{"compound": "YScGaGe", "space_group": "Amm2", "method": "r²SCAN", "avg. Bader vol. (Y) [Å^3]": 16.7, "avg. Bader vol. (Sc) [Å^3]": 13.3, "avg. Bader vol. (Ga) [Å^3]": 26.4, "avg. Bader vol. (Ge) [Å^3]": 29.2}
{"compound": "Ag5Cl2F3", "space_group": "C2/m", "method": "r²SCAN", "avg. Bader vol. (Ag) [Å^3]": 18.0, "avg. Bader vol. (Cl) [Å^3]": 22.5, "avg. Bader vol. (F) [Å^3]": 12.4}
{"compound": "Ba8SrMg4H", "space_group": "I4/m", "method": "r²SCAN", "avg. Bader vol. (Ba) [Å^3]": 42.3, "avg. Bader vol. (Sr) [Å^3]": 29.1, "avg. Bader vol. (Mg) [Å^3]": 62.2, "avg. Bader vol. (H) [Å^3]": 17.1}
{"compound": "KGaSnTe3", "space_group": "Cmcm", "method": "r2SCAN+rVV10", "avg. Bader vol. (K) [Å^3]": 22.8, "avg. Bader vol. (Ga) [Å^3]": 17.9, "avg. Bader vol. (Sn) [Å^3]": 24.2, "avg. Bader vol. (Te) [Å^3]": 45.2}
{"compound": "CaPd4Zn8", "space_group": "I4/mmm", "method": "r²SCAN", "avg. Bader vol. (Ca) [Å^3]": 13.5, "avg. Bader vol. (Pd) [Å^3]": 18.7, "avg. Bader vol. (Zn) [Å^3]": 14.6}
{"compound": "C10H21ClN2O", "space_group": "P21", "method": "r2SCAN+rVV10", "avg. Bader vol. (C) [Å^3]": 8.8, "avg. Bader vol. (H) [Å^3]": 5.8, "avg. Bader vol. (O) [Å^3]": 17.3, "avg. Bader vol. (N) [Å^3]": 10.9, "avg. Bader vol. (Cl) [Å^3]": 36.7}
{"compound": "La12In3Sn", "space_group": "P4/mmm", "method": "r²SCAN", "avg. Bader vol. (La) [Å^3]": 29.8, "avg. Bader vol. (In) [Å^3]": 41.1, "avg. Bader vol. (Sn) [Å^3]": 41.8}
{"compound": "As2TeSe2", "space_group": "C2/m", "method": "r2SCAN+rVV10", "avg. Bader vol. (As) [Å^3]": 19.9, "avg. Bader vol. (Te) [Å^3]": 34.7, "avg. Bader vol. (Se) [Å^3]": 27.9}
{"compound": "C9H12N2O", "space_group": "P21", "method": "r2SCAN+rVV10", "avg. Bader vol. (C) [Å^3]": 9.6, "avg. Bader vol. (H) [Å^3]": 5.5, "avg. Bader vol. (O) [Å^3]": 16.5, "avg. Bader vol. (N) [Å^3]": 14.5}
{"compound": "Mg8Rh4B", "space_group": "Fd-3m", "method": "r²SCAN", "avg. Bader vol. (Mg) [Å^3]": 7.2, "avg. Bader vol. (Rh) [Å^3]": 39.6, "avg. Bader vol. (B) [Å^3]": 7.7}
{"compound": "Ba3Au4In4", "space_group": "Immm", "method": "r²SCAN", "avg. Bader vol. (Ba) [Å^3]": 26.8, "avg. Bader vol. (Au) [Å^3]": 30.9, "avg. Bader vol. (In) [Å^3]": 24.3}
{"compound": "SrCa5Mn4Ga2O16", "space_group": "Pm", "method": "r2SCAN+U", "avg. Bader vol. (Sr) [Å^3]": 14.9, "avg. Bader vol. (Ca) [Å^3]": 11.4, "avg. Bader vol. (Mn) [Å^3]": 7.1, "avg. Bader vol. (Ga) [Å^3]": 9.1, "avg. Bader vol. (O) [Å^3]": 13.1}
{"compound": "Hf2VMn3", "space_group": "R-3m", "method": "r²SCAN", "avg. Bader vol. (Hf) [Å^3]": 15.8, "avg. Bader vol. (V) [Å^3]": 13.9, "avg. Bader vol. (Mn) [Å^3]": 16.4}
{"compound": "Pt2Ge", "space_group": "P4/nmm", "method": "r²SCAN", "avg. Bader vol. (Pt) [Å^3]": 17.9, "avg. Bader vol. (Ge) [Å^3]": 11.8}
{"compound": "Cs3Sr2PbBr9", "space_group": "P-3m1", "method": "r2SCAN+rVV10", "avg. Bader vol. (Cs) [Å^3]": 45.7, "avg. Bader vol. (Sr) [Å^3]": 18.4, "avg. Bader vol. (Pb) [Å^3]": 23.7, "avg. Bader vol. (Br) [Å^3]": 45.7}
{"compound": "LaY2Se3", "space_group": "Immm", "method": "r2SCAN+rVV10", "avg. Bader vol. (La) [Å^3]": 22.8, "avg. Bader vol. (Y) [Å^3]": 16.4, "avg. Bader vol. (Se) [Å^3]": 31.7}